DFT results

When BP (P63/mmc) is calculated with rev-vdW-DF2, the lattice parameter a is 3.210 Å, the cell parameter along the c axis is 7.131 Å, the D_calc is 2.180 g/cm^3 and the average distance from each atom to its closest neighbor is 1.853 Å. As measured, BP (sphalerite, F-43m) has a density of 2.97 g/cm³ (theoretical (X-ray) density). We ran PBE on Ge7Si3 (R3m) and found that its lattice parameter a is 4.004 Å, its cell parameter along the c axis is 48.98 Å, its D_calc is 4.341 g/cm^3, its average distance from each atom to its closest neighbor is 2.431 Å, its d_min(Ge–first shell) is 2.427 Å and its maximum first-shell bond length around germanium is 2.493 Å. When SiGe (Ama2) is calculated with PBEsol, the lattice parameter a is 3.921 Å, the length of lattice vector b is 11.09 Å, the cell parameter along the c axis is 7.839 Å, the D_calc is 3.926 g/cm^3 and the average distance from each atom to its closest neighbor is 2.378 Å. When HfCO4 (Pmmm) (at 5 gigapascals) is calculated with r2SCAN, the lattice parameter a is 2.824 Å, the length of lattice vector b is 6.174 Å, the cell parameter along the c axis is 6.751 Å, the D_calc is 7.182 g/cm^3, the average distance from each atom to its closest neighbor is 1.802 Å and the mean C-site bond distance (CN = 6) is 1.830 Å. We ran PBE on Ni4Hg3Sn3 (P2/m) (+1.5% biaxial strain in the (001) plane) and found that its lattice parameter a is 5.458 Å, its length of lattice vector b is 4.516 Å, its cell parameter along the c axis is 7.596 Å, its D_calc is 10.58 g/cm^3, its average distance from each atom to its closest neighbor is 2.684 Å and its d_min(Ni–first shell) is 2.661 Å. We ran PBE on CsKCr4As4 (C2/m) (at 2 gigapascals) and found that its lattice parameter a is 16.54 Å, its length of lattice vector b is 3.772 Å, its cell parameter along the c axis is 6.621 Å, its D_calc is 5.573 g/cm^3, its average distance from each atom to its closest neighbor is 2.600 Å and its d_min(As–first shell) is 2.415 Å. We ran PBEsol on InAl (R-3m) and found that its lattice parameter a is 3.139 Å, its cell parameter along the c axis is 14.76 Å, its D_calc is 5.607 g/cm^3 and its average distance from each atom to its closest neighbor is 3.056 Å. When Zn4S3Se (P3m1) is calculated with PBEsol, the lattice parameter a is 3.832 Å, the cell parameter along the c axis is 12.59 Å, the D_calc is 4.529 g/cm^3 and the average distance from each atom to its closest neighbor is 2.334 Å.